Calculated properties

DD-PBE0 on HSE06 geometries gives the point defect Ni_Mg in MgO (charge +1, spin 1/2, about D4h symmetry, nucleus: Mg with 6 O at 2.07 to 2.31 Å, 4.25 Å from the atom with the most spin, mean of 4 alike) a ²⁵Mg NQCC of 6.88 MHz and an integrated spin magnetization in the atom's Voronoi volume of 0.000 electrons.